Computed values

Sc substituting for Al at the asymmetric 35.4° grain boundary (1 -4 1)/(-11 -4 5) (Σ27) in L12 Al3Sc, lowest arrangement found, 0.94 antisite atoms per nm² / GGA-PBEsol (remark: not checked against measurements) / per-antisite average segregation energy relative to a bulk Al3Sc substitutional site (negative values favour segregation) -1.43 eV